DFT results

Compound & Symmetry & Case & Theory & Atomic volume [Å³/atom] \\
\hline
NbVLi2O6 & R3 & - & CHGNet 0.3.0 (machine-learned potential) & 10.5 \\
VTaNb2N4 & P3m1 & - & PET-MAD-S 1.6 (machine-learned potential) & 10.3 \\
Mo3TaS7Te & Cm & - & vdW-DF-cx & 19.0 \\
Ti2Hf3CN4 & R3m & - & DFT-PBE & 11.1 \\
Bi5SbSe4Te5 & Cm & (001) in-plane biaxial strain of +2.4% & GFN1-xTB (tight binding) & 28.6 \\
SiPBr & Ima2 & - & PET-OMAD-S+D3(BJ) (machine-learned potential) & 24.1 \\
CoPbH3 & Cmcm & at 2 GPa & rVV10 & 11.2 \\
Al2Pt2CoTi & Amm2 & - & PET-OMat-S (machine-learned potential) & 14.2 \\
MoHfO5 & Pm & (001) in-plane biaxial strain of +1.5% & PET-OMat-S+D3(BJ) (machine-learned potential) & 13.9 \\
InGaAlP3 & P3m1 & +1% biaxial strain in the (0001) plane & PET-OMAD-S+D3(BJ) (machine-learned potential) & 21.6 \\
K2NiF4-type RuBa2O4 & - & - & DFT-PBEsol & 14.7 \\
RuNiSi2 & P21 & - & PET-OMat-S+D3(BJ) (machine-learned potential) & 11.9 \\